Computed values

Task: estimate the r2SCAN+SOC result for Sr4NiPtCu2P4 (space group Imm2) (+1% biaxial strain in the (001) plane).
Answer: strain energy per atom 1.842 meV per atom and mean biaxial stress (tension positive) 1.473 GPa

Task: estimate the r2SCAN-L result for BaBiO2I (space group I4mm) (+6.75% shear strain between [100] and [001]).
Answer: strain energy per atom 4.735 meV per atom and shearing stress (τ) 0.900 GPa